According to DFT (PBEsol), monoclinic C2KLaO6 (space group No. 8) ((001) plane strained biaxially by +3%, remaining dimensions unchanged) has a calculated band gap of 4.0 eV.